We ran r2SCAN meta-GGA on Ir(Zr) in m-zirconium(IV) oxide (net spin moment: 1 μB for charge 0, 0 μB for charge -1) (remark: such values missed their lab check) and found that its relaxation energy (charge 0, from the geometry of charge -1) is 0.75 eV, its Huang Rhys factor (charge 0, from the geometry of charge -1) is 16, its effective phonon energy (charge 0, along the 0/-1 configuration coordinate) is 38 meV, its relaxation energy (charge -1, from the geometry of charge 0) is 0.76 eV, its Huang Rhys factor (charge -1, from the geometry of charge 0) is 16 and its effective phonon energy (charge -1, along the 0/-1 configuration coordinate) is 37 meV.

When a Bi(Si)-Cᵢ pair in diamond cubic elemental silicon (total magnetization (μB): 0 for q = +1, 1 for q = 0, metastable minimum for q = 0) is calculated with r2SCAN meta-GGA (remark: such values missed their lab check), the relaxation energy (charge +1, from the geometry of charge 0) is 0.12 eV, the Huang Rhys factor (charge +1, from the geometry of charge 0) is 5.9, the effective phonon energy (charge +1, along the +1/0 configuration coordinate) is 20 meV, the relaxation energy (charge 0, from the geometry of charge +1) is 0.10 eV, the Huang Rhys factor (charge 0, from the geometry of charge +1) is 4.5 and the effective phonon energy (charge 0, along the +1/0 configuration coordinate) is 22 meV.

When a Zn(Al)-V(Al) pair in wurtzite aluminium nitride (net spin moment: 2 μB for charge 0, 3 μB for charge -1) is calculated with HSE06 hybrid DFT (remark: the spin is unsure; may be a broken-symmetry spin state; such values missed their lab check), the relaxation energy (charge 0, from the geometry of charge -1) is 0.55 eV, the Huang Rhys factor (charge 0, from the geometry of charge -1) is 8.6, the effective phonon energy (charge 0, along the 0/-1 configuration coordinate) is 51 meV, the relaxation energy (charge -1, from the geometry of charge 0) is 0.46 eV, the Huang Rhys factor (charge -1, from the geometry of charge 0) is 7.5 and the effective phonon energy (charge -1, along the 0/-1 configuration coordinate) is 46 meV.

When a Bi(Ge)-S(Ge) pair in diamond-cubic germanium (Fd3̄m) (net spin moment: 0 μB for charge +1, 1 μB for charge 0) is calculated with HSE06 hybrid DFT (remark: it has rearranged away from the named sites; one charge is never the lowest (negative U); from an extrapolated curve; such values missed their lab check), the relaxation energy (charge 0, from the geometry of charge +1) is 0.22 eV and the Huang Rhys factor (charge 0, from the geometry of charge +1) is 23.